Computed values

HSE06 ΔSCF on r²SCAN+rVV10 geometries gives an N atom (bonded to 2 H and N, and to Si of the surface) of intact adsorbed N2H4 on dried a-SiO₂ slab with a free OH coverage of 1.4 nm⁻² and strained Si exposed at the surface (surface coverage 0.69 nm⁻²) (remark: its lab check passed, but had no case like this; one small patch, and a learned potential made the glass; the surface is metastable, as it has a lower form) a N 1s BE (vs. E_vac of the adsorbate-free surface, one-point calibration to experiment) of 408.53 eV. DFT-r2SCAN predicts that an O atom (bonded to 2 Ga and 1 Zn; 2.52 Å from the defect) at an O vacancy (charge 0; the missing O was bonded to 3 Ga; nearest metals Ga at 1.7 Å, Ga at 1.9 Å, Ga at 2.4 Å, Ga at 2.8 Å and Zn at 3.3 Å) in amorphous InGaZnO4 (cooled at 3 K/ps) (remark: such values missed their lab check; a learned potential made the glass) has an electric quadrupole coupling constant C_Q of the O-17 nucleus of 4.63 MHz and an asymmetry parameter of the nuclear quadrupole interaction of 0.51. ωB97M-V//ωB97X-D3(BJ) gives the gas-phase dissociative ionization e⁻ + IrCp(NMe3) → Ir(NMe3)⁺ (rearranged) + Cp + 2 e⁻ (remark: not checked against measurements) a thermodynamic threshold energy at 0 K of 9.41 eV. B2GP-PLYP-D3(BJ)//ωB97X-D3(BJ) gives the NH₂⁺ + GeF₂ + 2e⁻ fragmentation channel of gas-phase GeF₂(NH₂) under electron impact (remark: not checked against measurements) a thermodynamic threshold energy at 0 K of 12.44 eV. r²SCAN+rVV10 predicts that an unsupported 8-cation-layer (011) slab cleaved from ferroelectric o-Hf₀.₅Zr₀.₅O₂ (Pca21) (polarized along c, alternating planes of hafnium and zirconium, 2 oxygen per 37 Å² of each face exchanged for 2 fluorine apiece) (remark: not checked against measurements) has an average net cation charge from Bader analysis in cation layer 1, counted from the face with positive bound charge of 2.69 e, an average net cation charge from Bader analysis in cation layer 2, counted from the face with positive bound charge of 2.69 e, an average net cation charge from Bader analysis in cation layer 3, counted from the face with positive bound charge of 2.67 e, an average net cation charge from Bader analysis in cation layer 4, counted from the face with positive bound charge of 2.67 e, an average net cation charge from Bader analysis in cation layer 5, counted from the face with positive bound charge of 2.67 e and an average net cation charge from Bader analysis in cation layer 6, counted from the face with positive bound charge of 2.67 e. r²SCAN on HSE06 geometries predicts that C substituting for O (CO) in monoclinic zirconia (charge -1, spin 1/2, on the O site with 4 Zr at a mean 2.21 Å, about C1 symmetry, nucleus: Zr with 6 O at 2.10 to 2.25 Å and 1 C at 2.24 Å, 2.24 Å from the atom with the most spin) (remark: this charge is never the stable one) has a quadrupole interaction constant eQV_zz/h for zirconium-91 of 30.9 MHz and a net unpaired spin inside the atomic Voronoi polyhedron of -0.004 electrons. PBEsol + transition-state theory with r²SCAN vibrations predicts that the Ti adatom on the Si-terminated C54 TiSi₂(111) surface (ideal cut, with a the shortest axis and c the longest) (remark: the same calculation in r2SCAN missed its lab check on pure metals' adatoms; a lower path may exist; uses lower magnetic states in which it wasn't relaxed; another, rearranged cut of this plane is lower; the path runs obliquely to this direction) has a log10 of the defect diffusion coefficient in cm²/s at 300 °C perpendicular to [1̄10] of -16.3, a common logarithm of the surface mass-transport product δD (cm³/s) across [1̄10] in stoichiometric material at 100 °C of -50.2, a common logarithm of the surface mass-transport product δD (cm³/s) across [1̄10] in stoichiometric material at 300 °C of -36.0 and a common logarithm of the surface mass-transport product δD (cm³/s) across [1̄10] in stoichiometric material at 400 °C of -32.0. LAK predicts that interstitial O in a stack of orthorhombic Hf0.5Zr0.5O2 between W(001) electrodes with 6.0 more O per nm² (3.0 Å deep in the electrode from interface 1, areal density 7.5×10¹³ cm⁻²) (remark: one site in one model; includes a wider rearrangement of the stack; only its sign was checked against measurements) has a ΔΦ_e, positive for increasing effective work function of -0.02 eV. HSE06 + Boltzmann transport with a constant mean free path predicts that NiRhP [No. 129] (structure optimized with r2SCAN) (remark: not checked against measurements) has a transverse orbital magnetoresistance Δρ/ρ at Bλ = 100 T nm (averaged over three axes) of 0.94 %, a transverse orbital magnetoresistance Δρ/ρ at Bλ = 1000 T nm (averaged over three axes) of 39 %, a longitudinal Lorentz-force magnetoresistance Δρ/ρ_0 (three-axis mean, B × mean free path = 100 T nm) of 0.73 % and a longitudinal Lorentz-force magnetoresistance Δρ/ρ_0 (three-axis mean, B × mean free path = 1000 T nm) of 22 %. ωB97M-V//r²SCAN+rVV10 predicts that the reaction Si-H* + HfCp(NMe2)3 → Si-NMe2* + HfH(C5H5)(NMe2)2 (HfCp(NMe2)3 = (cyclopentadienyl)tris(dimethylamido)hafnium) on Si(100) (2×1) reconstructed surface with every dimer atom capped by one H (surface cell area 1.18 nm²) (remark: r2SCAN+rVV10 missed its lab check on barriers; a lower path may exist) has a transition-state energy relative to the adsorbed state of 1.12 eV and an apparent barrier (transition state vs. separated reactants) of 0.31 eV. PBEsol + a Boltzmann size-effect model gives Rh2As [Fm-3m] (averaged over orientations, single crystal with fully diffuse surfaces) (remark: not checked against measurements; its bulk resistivity comes from a calculation that missed its lab check) a square-wire resistivity at 295 K and 5 nm linewidth of 23.8 uOhm cm, a square-wire resistivity at 295 K and 10 nm linewidth of 14.1 uOhm cm, a square-wire resistivity at 295 K and 20 nm linewidth of 9.14 uOhm cm and a square-wire resistivity at 295 K and 50 nm linewidth of 6.14 uOhm cm. r²SCAN with spin–orbit coupling gives HfCoAs [No. 62] (crystal structure from r2SCAN, cell edges b, a, c in order of increasing length) (remark: its Fermi surface is small, so slight doping could change this greatly) a ballistic-limit conductance per cross-sectional area, current crossing the (111) plane of 0.0420 ×10¹⁵ S/m². r²SCAN+rVV10//rev-vdW-DF2 predicts that the decomposition of surface-bound CH₂OH to surface-bound CHOH and hydrogen adatom on Ni(111) (remark: not checked against measurements) has a reaction energy relative to isolated adsorbed species, without coadsorbate interactions of -0.16 eV. DFT-HSE06 predicts that Te-substituted ZrO₂ (monoclinic, P21/c) with a Te cation fraction of 12.5% (stress-free, Zr₂₈Te₄O₆₄ SQS supercell, one configuration) has a mean static relative permittivity at constant strain of 24.9, a smallest principal static relative permittivity, strain-clamped of 18.8, a middle principal static relative permittivity at fixed strain of 23.8 and a maximum principal static dielectric constant, strain-clamped of 32.2. HSE06 on r²SCAN+rVV10 geometries predicts that polar orthorhombic (Pca21) ZrO2 with La on 3.12% of the cation sites, Al on 3.12% of the cation sites and compensating vacancies on 1.56% of the O sites (stress-free, one quasi-random Zr30LaAlO63 cell) (remark: not checked against measurements) has a calculated electronic band gap (counting any defect levels) of 4.98 eV. HISS gives Fe substituting for Al (FeAl) in corundum (alumina) (net magnetization 5 μB (q = 0), 4 μB (q = -1)) (remark: such barriers missed their lab check, and real ones can be far lower) a classical hole capture barrier at charge -1 from the configuration coordinate diagram of 2.46 eV and an E_b (Marcus), hole capture, q = -1 of 2.29 eV.